DFT results

[LDA] InGa3Se3S (P3m1), under biaxial strain of +1.6% in the (0001) plane: elastic strain energy = 3.982 meV per atom, direction-averaged in-plane stress σip (positive for tension) = 1.631 GPa
[r2SCAN] WGe2 (I4/mmm), at 3 GPa (remark: without LO-TO splitting): top zone-centre optical mode = 280 cm⁻¹